Computed values

Crystal; Space group; Functional; Remark; Static permittivity
Ga4Te3Se3; P1; GGA-PBEsol; doubtful; 13.9